Calculated properties

r²SCAN with HSE06 band edges run on Hf3TiO8 [P-1], Cl on O's site, site 2i at 0.43 0.66 0.92 (remark: further charges may be stable) finished: unpaired electrons (charge +1) = 0.00, unpaired electrons (charge 0) = 1
r²SCAN with HSE06 band edges run on Fr3Lu(PO4)2 [P-3m1], hafnium atom occupying a lutetium lattice site (HfLu) (remark: further charges may be stable) finished: unpaired electrons (charge +1) = 0.00, unpaired electrons (charge 0) = 1
r²SCAN with HSE06 band edges run on Zn2Ti3O8 [P4332], Al on Ti's site (remark: further charges may be stable) finished: unpaired electrons (charge +1) = 0.00, unpaired electrons (charge 0) = 1, unpaired electrons (charge -1) = 0.00
r²SCAN with HSE06 band edges run on Ag2PO3F (silver fluorophosphate) [C2/c], carbon atom occupying an oxygen lattice site (CO), 8f site at (0.18, 0.34, 0.32) finished: unpaired electrons (charge +1) = 1, unpaired electrons (charge -1) = 1, unpaired electrons (charge -2) = 0.00
r²SCAN with HSE06 band edges run on wurtz-stannite Cu2CdSiS4, silicon-site vacancy (VSi) finished: unpaired electrons (charge +2) = 0.00, unpaired electrons (charge +1) = 1, unpaired electrons (charge 0) = 0.00, unpaired electrons (charge -1) = 3, unpaired electrons (charge -2) = 2, unpaired electrons (charge -3) = 1
r²SCAN with HSE06 band edges run on orthorhombic distrontium silicide, carbon atom occupying a silicon lattice site (CSi) finished: unpaired electrons (charge +2) = 2, unpaired electrons (charge +1) = 1, unpaired electrons (charge 0) = 0.00
r²SCAN with HSE06 band edges run on KNaSmTaO5 [P4/nmm], titanium atom occupying a tantalum lattice site (TiTa) finished: unpaired electrons (charge +1) = 0.00, unpaired electrons (charge 0) = 1, unpaired electrons (charge -1) = 0.00
r²SCAN with HSE06 band edges run on Na2Cu2ZrS4 [C2/m], aluminum atom occupying a zirconium lattice site (AlZr) finished: unpaired electrons (charge 0) = 1, unpaired electrons (charge -1) = 0.00
r²SCAN with HSE06 band edges run on Nb2Pd3Se8 [Pbam], hydrogen in an interstitial position (H_{i}) finished: unpaired electrons (charge +1) = 0.00, unpaired electrons (charge 0) = 1
r²SCAN with HSE06 band edges run on bridgmanite (MgSiO3) [Pnma], Al on Mg's site (remark: further charges may be stable) finished: unpaired electrons (charge +1) = 0.00, unpaired electrons (charge 0) = 1
r²SCAN with HSE06 band edges run on LuY3O6 [C2], interstitial Y (remark: further charges may be stable) finished: unpaired electrons (charge +3) = 0.00, unpaired electrons (charge +2) = 1, unpaired electrons (charge 0) = 1, unpaired electrons (charge -2) = 3
r²SCAN with HSE06 band edges run on chalcopyrite magnesium germanium diphosphide, phosphorus-site vacancy (VP) (remark: further charges may be stable) finished: unpaired electrons (charge +3) = 0.00, unpaired electrons (charge +1) = 0.00, unpaired electrons (charge 0) = 1, unpaired electrons (charge -1) = 0.00
r²SCAN with HSE06 band edges run on BaO2 (barium dioxide) [C2/c], barium-site vacancy (VBa) (remark: further charges may be stable) finished: unpaired electrons (charge -1) = 1, unpaired electrons (charge -2) = 0.00
r²SCAN+rVV10 with HSE06 band edges run on GaTeCl [Pnnm], gallium-on-tellurium antisite (GaTe) (remark: further charges may be stable; From another starting structure this defect rearranged the whole cell, so a lower form exists, its energies are upper limits, and its levels may be wrong) finished: unpaired electrons (charge +3) = 0.00, unpaired electrons (charge +2) = 1, unpaired electrons (charge +1) = 0.00, unpaired electrons (charge -1) = 0.00
r²SCAN with HSE06 band edges run on SrBiO2Br [Cmcm], lead atom occupying a bismuth lattice site (PbBi) finished: unpaired electrons (charge +1) = 0.00, unpaired electrons (charge 0) = 1, unpaired electrons (charge -1) = 0.00
r²SCAN with HSE06 band edges run on CaMg2N2 (calcium magnesium nitride) [P-3m1], carbon atom occupying a nitrogen lattice site (CN) finished: unpaired electrons (charge +2) = 3, unpaired electrons (charge +1) = 2, unpaired electrons (charge 0) = 1, unpaired electrons (charge -1) = 0.00
r²SCAN with HSE06 band edges run on zinc-blende beryllium telluride, tellurium interstitial (Te_{i}) finished: unpaired electrons (charge +2) = 0.00, unpaired electrons (charge +1) = 1, unpaired electrons (charge 0) = 0.00
r²SCAN+rVV10 with HSE06 band edges run on β-GeS2 [P21/c], S vacancy, site 4e at 0.33 0.03 0.8 finished: unpaired electrons (charge +2) = 0.00, unpaired electrons (charge 0) = 0.00, unpaired electrons (charge -1) = 1, unpaired electrons (charge -2) = 0.00
r²SCAN with HSE06 band edges run on Mg3Nb2O8 [Cmce], niobium-on-magnesium antisite (NbMg), Wyckoff position 4a (0, 0, 0) finished: unpaired electrons (charge +3) = 0.00, unpaired electrons (charge +2) = 1, unpaired electrons (charge +1) = 2, unpaired electrons (charge 0) = 3, unpaired electrons (charge -2) = 1, unpaired electrons (charge -3) = 0.00
r²SCAN+rVV10 with HSE06 band edges run on YAgTe2 [P-421m], zirconium atom occupying an yttrium lattice site (ZrY) finished: unpaired electrons (charge +1) = 0.00, unpaired electrons (charge 0) = 1, unpaired electrons (charge -1) = 2
r²SCAN with HSE06 band edges run on Tm4O4(BO3)Cl [P21/c], chlorine-site vacancy (VCl) (remark: further charges may be stable) finished: unpaired electrons (charge +1) = 0.00, unpaired electrons (charge 0) = 1, unpaired electrons (charge -1) = 0.00
r²SCAN with HSE06 band edges run on baddeleyite-type hafnium dioxide, hydrogen atom occupying an oxygen lattice site (HO), Wyck. 4e, frac. coords [0.43, 0.17, 0.66] finished: unpaired electrons (charge +1) = 0.00, unpaired electrons (charge 0) = 1, unpaired electrons (charge -1) = 0.00
r²SCAN with HSE06 band edges run on Ba2LaTaO6 [P21/c], lanthanum-on-tantalum antisite (LaTa) (remark: further charges may be stable) finished: unpaired electrons (charge -1) = 1, unpaired electrons (charge -2) = 0.00
r²SCAN+rVV10 with HSE06 band edges run on Pt2SnS6 [C2/m], tin-site vacancy (VSn) (remark: further charges may be stable) finished: unpaired electrons (charge +1) = 1, unpaired electrons (charge 0) = 0.00, unpaired electrons (charge -2) = 0.00